DFT (LDA) run on In2ZnZr3 [P4/mmm], neutral interstitial H (H_i), 24-atom cell finished: near-Fermi-level density of states (DOS, window half-width ≈ 0.4 eV) = 0.703 states/eV per atom
HSE06+D3(BJ) run on ordered Hf0.5Zr0.5S0.5Se1.5 [P2/m], As atom occupying a Se lattice site (AsSe) (site 2 of 3), 1 in 12 finished: theoretical largest energy gap near the Fermi level = 0.469 eV, theoretical highest occupied to lowest unoccupied eigenvalue gap = 0.000 eV
DFT (r2SCAN) run on La2RuNi3Si4 [P-4m2], Cu substituting for Ni (4-fold site), 8.33% Cu finished: near-Fermi-level density of states (DOS, window half-width ≈ 0.4 eV) = 0.478 states/eV per atom
optPBE-vdW run on MnTeMoO6, Cl atom occupying an O lattice site (ClO) (3-fold site) in a sheet, 1 in 24 (remark: not the ground state; doubtful) finished: valence band maximum below the vacuum level = 5.30 eV
DFT (PBEsol) run on Cs4Au2AsBi [Amm2], neutral As vacancy (VAs), 32-atom cell (remark: doubtful: the moment doesn't fit the electron count, so bands are partly filled on this k-mesh) finished: cell spin magnetic moment = 0.728 μ_B, largest local magnetic moment (spin contribution) = 0.024 μ_B
PBEsol+D3(BJ) run on HgBaAsF(100) [P4/nmm], 4.4 Å film finished: surface energy σ = 1.05 J/m2
MVS run on AgScSe2(10-10) [P-3m1], 6.7 Å film finished: E_vac − E_CBM = 4.14 eV
hybrid DFT (HSE06) run on Ag7Al [I4/mmm] (remark: doubtful: it includes the strain energy of another functional's geometry) finished: formation energy per atom = -0.02 eV per atom